Within DFT (PBEsol), HfTa3Si4 (Pmmm) is found to have a ρ of 10.98 g/cc, a mean nearest-neighbor separation of 2.598 Å, a lattice parameter along the a axis of 3.599 Å, a b of 4.647 Å, a unit-cell parameter c of 7.538 Å and a mean distance between the tantalum site and the 12 closest atoms of 2.842 Å.